Simulation summary

tetragonal CaNiPdP₂ in I4̄m2 by r2SCAN meta-GGA => position of the reflectivity dip 490 nm, dip reflectance 38 %
monoclinic Mn₂VTe₄ in C2/m by r2SCAN meta-GGA => stiffness coefficient c44 22.1 GPa, stiffness coefficient c55 24.8 GPa, stiffness coefficient c66 30.1 GPa, stiffness coefficient c15 -4.6 GPa, stiffness coefficient c25 3.8 GPa, stiffness coefficient c35 2.2 GPa
C20H20N4O6S2 in P-1 by r²SCAN+rVV10 shifted to the HSE06 gap => 589 nm refractive index along an indicatrix axis inclined at 40° to a 1.58, principal index of refraction at λ = 589 nm with vibration direction 32° from c 1.95, refractive index at 589 nm for light polarized at 10° to b 2.10
orthorhombic Sc₂HfS₄ in Cmmm by r2SCAN meta-GGA => density of states at the Fermi level with spin-orbit coupling 0.41 per eV per atom, cohesive energy including spin-orbit coupling 5.73 eV per atom
trigonal LiNpBe₂H₈ in P3̄m1 by r²SCAN shifted to the HSE06 gap => calculated absorption onset relative to the band gap 0.03 eV, E_onset (direct absorption, α = 10/μm) 3.86 eV, direct absorption coefficient at 589 nm 0.00 per μm, ideal PCE at 0.5 μm absorber thickness (direct transitions only) 11.4 %
monoclinic K₂CeCrSe₄ in P2/m by r²SCAN+rVV10 => calculated band gap Eg of the nonmetallic spin channel 2.17 eV
monoclinic CeAc(BO₃)₂ in C2/c by r²SCAN+U => calculated direct gap Eg^dir 1.95 eV, calculated energy gap including spin-orbit interaction 1.93 eV
orthorhombic TaMoTe₄ in Pmn2₁ by r²SCAN+rVV10 => stiffness coefficient c11 117 GPa, stiffness coefficient c12 35.8 GPa, stiffness coefficient c13 26.8 GPa, stiffness coefficient c22 151 GPa, stiffness coefficient c23 18.1 GPa, stiffness coefficient c33 52.6 GPa